optB86b-vdW on r²SCAN geometries predicts that Rh on Al's site in NbAl3 (I4/mmm) (the lowest of the inequivalent sites) (remark: not checked against measurements) has a heat of solution of rhodium (references: bulk Rh and bulk Al) of 0.03 eV.
DFT (r2SCAN) predicts that a Zn atom (bonded to 4 O at 1.90 to 2.02 Å) in amorphous In-Zn oxide (In:Zn = 1:2) (defect-free, quenched sample 3) (remark: such values missed their lab check; a learned potential made the glass) has a ⁶⁷Zn quadrupolar coupling constant C_Q of -10.5 MHz and an EFG asymmetry parameter η of 0.44.
RPBE + harmonic transition-state theory on rescaled rev-vdW-DF2 geometries and vibrations gives near-surface diffusion of C away from the bulk in Si/Ti-terminated TiSi(210) (axes b < c < a, 1.0 C atoms/nm², from its most stable site 2.15 to 4.3 Å deep to that up to 2.15 Å deep) (remark: not checked against measurements) a base-10 logarithm of the rate constant in s⁻¹ at 200 °C of -1.4, a base-10 logarithm of the rate constant in s⁻¹ at 300 °C of 1.1 and a base-10 logarithm of the rate constant in s⁻¹ at 400 °C of 2.9.
PBEsol + Kubo-Greenwood predicts that random substitution of silicon by aluminum in nickel monosilicide (No. 62) (6.2 defects per 100 lattice sites, i.e. 12% of the Si sublattice, static lattice, directionally averaged) (remark: over 15% unsure, as the sampled cells differ; the extrapolation to zero broadening is over 20% unsure) has a ρ_res of 14.9 μΩ-cm and a ρ_res/c (c = defect concentration) of 2.4 μΩ cm per % of sites.
r²SCAN+rVV10 gives the etch step *GaF + HF(g) → *GaF-F + H (on 1 Sb), where F is shared with Ga (HF splitting its H-F bond; once the site has reacted with 1 HF) on bare GaSb(110) (1.58 nm² cell) (remark: charges from the smooth valence density) a transition-state Bader charge q of the reacting gallium atom of 1.14 e, a transition-state Bader charge q of the reacting antimony atom of -0.25 e, a transition-state Bader charge q of the reacting fluorine atom of -0.74 e and a transition-state Bader charge q of the reacting hydrogen atom of 0.18 e.
r²SCAN+rVV10 predicts that the band of the antisymmetric Hf-O stretch of O bonded to two Hf (one mode per cell) at the reacting site after the step O-H* + Hf(OMe)4 → O-Hf(OMe)3* + MeOH on hydroxylated monoclinic HfO2(-111), with 2.3 terminal OH and 2.3 bridging OH per nm² (1.3 nm² cell) (remark: such values missed their lab check in r2SCAN+rVV10; the product may have lower forms) has a vibrational frequency in the harmonic approximation of 700 cm⁻¹.
r²SCAN ΔSCF on r²SCAN+rVV10 geometries gives an O atom (bonded to C and Si; one of 3 alike) of intact adsorbed Si(OEt)4 on dried amorphous SiO2, with strained, exposed Si and 1.4 free OH per nm² (coverage 0.69 per nm²) (remark: its lab check passed, but had no case like this; one small patch, and a learned potential made the glass; the surface is metastable, as it has a lower form; at best metastable, as a reacted form is lower) an O 1s binding energy (referenced to the vacuum level of the adsorbate-free surface, calibrated to one measured line) of 538.71 eV, a ΔBE(O 1s) vs. the substrate peak of 0.54 eV, a ΔBE_initial(O 1s) vs. substrate peak of 0.50 eV and an O 1s XPS shift due to final-state effects, measured from the substrate's own peak of 0.04 eV.
optB88-vdW//rev-vdW-DF2 predicts that N(CH3)2-precovered (3.3 nm⁻²), Si-terminated NbSi2(10-12) with adsorbed SiCl4 (supercell area of 1.53 nm²) (remark: the same calculation in rev-vdW-DF2 missed its lab check on clean surfaces; the search may have missed a lower arrangement of the layer) has an adsorption energy ΔE_ads (exothermic negative) of -0.63 eV and a change in adsorbate binding energy from the clean surface (positive = weakened, negative = strengthened) of -0.11 eV.
DD-PBE0 on HSE06 geometries predicts that a defect pair of a Ge substitutional on La and a Ge substitutional on La in hexagonal lanthana (charge state +1, total spin 1/2, approximate point group C1) (remark: this charge is never the stable one) has a spin population summed over all Ge atoms of 0.49 electrons, a spin population summed over all La atoms of 0.03 electrons and a spin population summed over all O atoms of 0.48 electrons.
r²SCAN with half a core hole predicts that an O atom (of a hydroxyl; neighbours Ga at 2.11 Å (which has 6 O), In at 2.18 Å (6 O), In at 2.51 Å (6 O); H at 1.008 Å; 1.01 Å from the defect) at interstitial H (charge +1; as a hydroxyl; nearest metals Ga at 2.5 Å, In at 2.5 Å, In at 2.6 Å, Ga at 2.7 Å and In at 2.8 Å) in amorphous In-Ga-Zn oxide (In:Ga:Zn = 4:2:3) (1 eV broadening, energy scale calibrated to ZnO's measured peak) (remark: not checked against measurements; a learned potential made the glass) has an O K-edge XAS peak cross-section (1st of 2 peaks) of 0.70 Mb and an absolute height of the 2nd of 2 peaks in the oxygen K-edge absorption spectrum of 1.69 Mb.
rev-vdW-DF2//r²SCAN+rVV10 predicts that the etch step (*N)SiF3 + HF(g) + HF(g) → *NH + HF(g) + SiF4(g) (HF breaking the last Si-N back bond, with a second HF as the proton's relay; once the site has reacted with 2 HF; the site also has a dative bond to *NH2) on β-Si3N4(10-10) slab capped with 4.5 NH2/nm² and 4.5 NH/nm² (cell area 1.32 nm²) (remark: not checked against measurements) has a relative energy of the separated products (separated reactants = 0) of -0.39 eV.
PBEsol ΔSCF on r²SCAN+rVV10 geometries predicts that a C atom (in C2H5Ga; bonded to 3 H and C) of the adsorbed product of the step O-H* + O-GaEt2* → (O)2GaEt* + C2H6 (earlier: GaEt3 binds at O-H and loses Et as C2H6) on rutile SnO2(110) hydroxylated to 4.7 terminal OH and 4.7 bridging OH per nm² (θ = 0.78 nm⁻²) (remark: its lab check passed, but had no case like this; the product may have lower forms) has a C 1s binding energy (referenced to the vacuum level of the adsorbate-free surface, calibrated to one measured line) of 289.56 eV.